An O atom (bonded to 3 In and 1 Zn; 3.65 Å from the defect) at interstitial H (charge -1; as a hydroxyl; nearest metals In at 2.4 Å, In at 2.7 Å, In at 2.8 Å, In at 2.8 Å and Zn at 3.2 Å) in a-In-Zn-O (cation ratio In:Zn = 5:1) was studied in LAK on r2SCAN geometries (remark: such values missed their lab check; a learned potential made the glass; it may ionize in a larger cell; metals trap two of the electrons, and in HSE06 such forms are almost never as stable as charge +1; includes a lasting rearrangement of the glass), where its quadrupole coupling C_Q of ¹⁷O equals 1.45 MHz. Within LAK on r2SCAN geometries, an O atom (bonded to 3 In; to 4 In without the defect; 3.92 Å from the defect) at an O vacancy with one H 2.7 Å away (charge -1; as H on metal; the missing O was bonded to 2 In and 1 Ga; the metals nearest to the vacant site are In at 1.5 Å, Ga at 1.7 Å, In at 2.9 Å, Zn at 3.2 Å and In at 3.3 Å) in amorphous phase of In-Ga-Zn-O with 3:1:1 cation stoichiometry (remark: such values missed their lab check; a learned potential made the glass; metals trap two of the electrons, and in HSE06 such forms are almost never as stable as charge +1; includes a lasting rearrangement of the glass) is found to have a quadrupole coupling C_Q of ¹⁷O of 3.44 MHz. Within r2SCAN, an O atom (bonded to 2 In and 1 Zn; to 3 In and 1 Zn without the defect; 2.12 Å from the defect) at interstitial H (charge +1; as a hydroxyl; nearest metals In at 2.6 Å, In at 2.6 Å, In at 2.8 Å, Zn at 2.9 Å and Zn at 3.1 Å) in a-In-Zn-O (cation ratio In:Zn = 1:1) (remark: such values missed their lab check; a learned potential made the glass) is found to have a quadrupole coupling C_Q of ¹⁷O of 3.61 MHz and a field-gradient asymmetry η of 0.75. Within r2SCAN, an O atom (bonded to 2 In, 1 Ga and 1 Zn; 3.42 Å from the defect) at an O vacancy (charge +2; the missing O was bonded to 3 In and 1 Zn; nearest metals Zn at 2.1 Å, In at 2.2 Å, In at 2.4 Å, In at 2.6 Å and In at 3.5 Å) in amorphous In-Ga-Zn oxide (In:Ga:Zn = 2:1:3) (remark: such values missed their lab check; a learned potential made the glass; includes a lasting rearrangement of the glass) is found to have a quadrupole coupling C_Q of ¹⁷O of -2.38 MHz and a field-gradient asymmetry η of 0.84. An O atom (bonded to 3 Ga; 3.67 Å from the defect) at interstitial H (charge -1; as H on metal; nearest metals Ga at 1.7 Å, Ga at 1.8 Å, Ga at 2.6 Å, Ga at 2.9 Å and Ga at 3.2 Å) in amorphous Ga2O3 was studied in r2SCAN (remark: such values missed their lab check; a learned potential made the glass; usually not the lowest form at this charge), where its quadrupole coupling C_Q of ¹⁷O equals 5.23 MHz and its field-gradient asymmetry η equals 0.34. Within HSE06 on r2SCAN geometries, an O atom (bonded to 1 Ga and 3 Zn at 1.89 to 2.46 Å) in amorphous phase of In-Ga-Zn-O with 1:3:6 cation stoichiometry (sample 6, generated by quenching, no defect introduced) (remark: such values missed their lab check; a learned potential made the glass) is found to have a quadrupole coupling C_Q of ¹⁷O of -4.45 MHz. An O atom (bonded to 2 In and 2 Zn; 2.87 Å from the defect) at an O vacancy (charge +2; the missing O was bonded to 2 In and 2 Zn; nearest metals Zn at 2.2 Å, In at 2.5 Å, In at 2.6 Å, Zn at 2.7 Å and Zn at 3.1 Å) in a-In-Zn-O (cation ratio In:Zn = 1:2) was studied in LAK on r2SCAN geometries (remark: such values missed their lab check; a learned potential made the glass), where its quadrupole coupling C_Q of ¹⁷O equals 4.93 MHz. An O atom (bonded to 1 In and 2 Ga at 1.87 to 2.13 Å) in amorphous phase of In-Ga-Zn-O with 1:4:1 cation stoichiometry (sample 5, generated by quenching, no defect introduced) was studied in HSE06 on r2SCAN geometries (remark: such values missed their lab check; a learned potential made the glass), where its quadrupole coupling C_Q of ¹⁷O equals 6.03 MHz. An O atom (bonded to 1 In and 2 Ga at 1.79 to 2.16 Å) in a-In-Ga-O (cation ratio In:Ga = 1:5) (sample 4, generated by quenching, no defect introduced) was studied in HSE06 on r2SCAN geometries (remark: such values missed their lab check; a learned potential made the glass), where its quadrupole coupling C_Q of ¹⁷O equals 5.35 MHz. An O atom (bonded to 4 In; 3.73 Å from the defect) at an O vacancy holding two H (charge 0; as two H on metals; the missing O was bonded to 1 In and 2 Ga; nearest metals Ga at 2.1 Å, In at 2.1 Å, Ga at 2.4 Å, Ga at 3.2 Å and In at 3.7 Å) in amorphous phase of In-Ga-Zn-O with 3:2:1 cation stoichiometry was studied in LAK on r2SCAN geometries (remark: such values missed their lab check; a learned potential made the glass; the sign means little, as η is near 1), where its quadrupole coupling C_Q of ¹⁷O equals -2.52 MHz. An O atom (bonded to 3 In at 2.03 to 2.10 Å) in a-In-Ga-O (cation ratio In:Ga = 1:1) (sample 7, generated by quenching, no defect introduced) was studied in r2SCAN (remark: such values missed their lab check; a learned potential made the glass), where its quadrupole coupling C_Q of ¹⁷O equals 4.65 MHz and its field-gradient asymmetry η equals 0.61. An O atom (bonded to 2 Ga and 1 Zn; 1.76 Å from the defect) at interstitial H (charge +1; as a hydroxyl; nearest metals Zn at 2.4 Å, Zn at 2.6 Å, Ga at 2.6 Å, In at 2.8 Å and Ga at 2.8 Å) in amorphous phase of In-Ga-Zn-O with 1:1:2 cation stoichiometry was studied in r2SCAN (remark: such values missed their lab check; a learned potential made the glass), where its quadrupole coupling C_Q of ¹⁷O equals 3.88 MHz and its field-gradient asymmetry η equals 0.29. An O atom (bonded to 1 In and 2 Ga; 3.16 Å from the defect) at interstitial H (charge -1; as H on metal; nearest metals Ga at 1.7 Å, In at 1.9 Å, Ga at 3.0 Å, Ga at 3.3 Å and In at 3.3 Å) in a-In-Ga-O (cation ratio In:Ga = 1:2) was studied in HSE06 on r2SCAN geometries (remark: such values missed their lab check; a learned potential made the glass; usually not the lowest form at this charge), where its quadrupole coupling C_Q of ¹⁷O equals 6.08 MHz. Within LAK on r2SCAN geometries, an O atom (neighbours Zn at 1.94 Å (which has 4 O), Zn at 2.03 Å (4 O), Zn at 2.03 Å (4 O), Zn at 2.06 Å (3 O); 2.98 Å from the defect) at interstitial H (charge -1; as H on metal; nearest metals Zn at 1.7 Å, Zn at 1.8 Å, Zn at 2.3 Å, Zn at 2.4 Å and Zn at 2.7 Å) in a-Ga-Zn-O (cation ratio Ga:Zn = 1:1) (remark: such values missed their lab check; a learned potential made the glass; usually not the lowest form at this charge; includes a lasting rearrangement of the glass) is found to have a quadrupole coupling C_Q of ¹⁷O of -2.54 MHz and a field-gradient asymmetry η of 0.59. An O atom (bonded to 4 Zn; 2.79 Å from the defect) at interstitial H (charge -1; as H on metal; nearest metals Zn at 1.7 Å, Ga at 1.7 Å, Zn at 2.7 Å, Zn at 3.0 Å and Zn at 3.1 Å) in a-Ga-Zn-O (cation ratio Ga:Zn = 1:2) was studied in HSE06 on r2SCAN geometries (remark: such values missed their lab check; a learned potential made the glass; usually not the lowest form at this charge), where its quadrupole coupling C_Q of ¹⁷O equals -0.93 MHz. Within r2SCAN, an O atom (bonded to 1 In and 2 Ga; 3.91 Å from the defect) at interstitial H (charge -1; as a hydroxyl; nearest metals In at 2.6 Å, Ga at 2.8 Å, In at 2.9 Å, Ga at 3.0 Å and In at 3.1 Å) in amorphous phase of In-Ga-Zn-O with 2:3:1 cation stoichiometry (remark: such values missed their lab check; a learned potential made the glass; metals trap two of the electrons, and in HSE06 such forms are almost never as stable as charge +1; includes a lasting rearrangement of the glass) is found to have a quadrupole coupling C_Q of ¹⁷O of 4.12 MHz and a field-gradient asymmetry η of 0.37.